- α-cristobalite SiO2(101) with 4.9 single silanols per nm², loss peak (mostly the O-H stretch of weakly hydrogen-bonded OH bonded to Si; the higher in wavenumber of 2 such) in the infrared difference spectrum (after less before, reacting groups only, field normal to the surface, 20 cm-1 line width) of the step O-SiMe3* + HfCl4 → O-HfCl3* + SiMe3Cl (earlier: SiMe3(NMe2) binds at O-H and loses NMe2 as HNMe2), 1.6 nm² cell: r²SCAN+rVV10 (remark: not checked against measurements; the product may have lower forms) magnitude of the negative IR difference peak per cell, as the intensity of one line of equal height 1.1 km/mol